Simulation summary

crystal, symmetry, system, functional, remark, result
CuZr, Pm-3m, -0.5% uniaxial strain along [110], PBEsol, -, electronic DOS in a window of about ±0.2 eV centered on the Fermi energy 1.362 states/eV per atom; average Fermi velocity 2.973 10⁵ m/s; energy relative to the unstrained structure 0.131 meV atom⁻¹; longitudinal stress in uniaxial tension (+) or compression (−) -0.368 GPa
orthorhombic ScTaB4, #47, under biaxial strain of -1.5% in the (001) plane, LDA, -, electronic DOS in a window of about ±0.2 eV centered on the Fermi energy 0.115 states/eV per atom
tetragonal HfWO4, #123, -, PBE, -, electronic DOS in a window of about ±0.2 eV centered on the Fermi energy 0.755 states/eV per atom
MoWSe6, P4mm, -, LDA, doubtful, electronic DOS in a window of about ±0.2 eV centered on the Fermi energy 0.349 states/eV per atom
hexagonal ZrMoS4, #187, -, LDA, doubtful, electronic DOS in a window of about ±0.2 eV centered on the Fermi energy 0.190 states/eV per atom
orthorhombic TiW6, #69, "+2.4% (001) biaxial strain, out-of-plane dimension fixed", PBEsol, -, electronic DOS in a window of about ±0.2 eV centered on the Fermi energy 0.613 states/eV per atom; energy relative to the unstrained structure 34.42 meV atom⁻¹; ⟨σ∥⟩ (tension positive) 14.03 GPa
orthorhombic MoGeSi, #63, -, LDA, doubtful, electronic DOS in a window of about ±0.2 eV centered on the Fermi energy 0.153 states/eV per atom
monoclinic PdAuSn6Bi2, #3, under biaxial strain of +2.4% in the (100) plane, LAK, doubtful, electronic DOS in a window of about ±0.2 eV centered on the Fermi energy 0.338 states/eV per atom
tetragonal CoWSi2, #123, -, PBE, -, electronic DOS in a window of about ±0.2 eV centered on the Fermi energy 0.639 states/eV per atom; average Fermi velocity 4.511 10⁵ m/s
GaBSb2, R3m, -, r²SCAN+D3(BJ), -, electronic DOS in a window of about ±0.2 eV centered on the Fermi energy 0.036 states/eV per atom
monoclinic CrTi2ZrN4, #10, -, PBE, -, electronic DOS in a window of about ±0.2 eV centered on the Fermi energy 0.484 states/eV per atom; spin polarization near the Fermi level 3.44 %; largest on-site spin moment 1.808 Bohr magnetons
trigonal Si3Ge2Sn, #156, -, revPBE+SOC, doubtful, electronic DOS in a window of about ±0.2 eV centered on the Fermi energy 0.059 states/eV per atom
TiMo2CN2, P-3m1, -, PBEsol, -, electronic DOS in a window of about ±0.2 eV centered on the Fermi energy 0.488 states/eV per atom; isotropically averaged Drude plasma energy 5.980 eV; free-carrier plasma energy in the ab plane 6.632 eV; Drude plasma energy ħω_p along the c axis 4.394 eV; direction-averaged ρλ 7.796 10⁻¹⁶ Ω m²; ρ0λ within the basal plane 6.407 10⁻¹⁶ Ω m²
tetragonal RuO2, #136, -, WC, -, electronic DOS in a window of about ±0.2 eV centered on the Fermi energy 0.554 states/eV per atom
tetragonal Ti2CN, #123, -, PBE, -, electronic DOS in a window of about ±0.2 eV centered on the Fermi energy 0.321 states/eV per atom; average Fermi velocity 5.928 10⁵ m/s
hexagonal Ti6BSi2, #189, under biaxial strain of +1.6% in the (0001) plane, r²SCAN, -, electronic DOS in a window of about ±0.2 eV centered on the Fermi energy 0.561 states/eV per atom; energy relative to the unstrained structure 7.119 meV atom⁻¹; ⟨σ∥⟩ (tension positive) 4.786 GPa